TiCl₄ on Al-terminated Al₃Ti(110) with a preadsorbed CH₃CH(CH₂)CH₃ density of 3.6 × 10¹⁴ cm⁻², 1.4 nm² cell by rev-vdW-DF2 (remark: a rough estimate, and no saddle) -> energy required to push the molecule through the adsorbed layer, relative to the gas 0.47 eV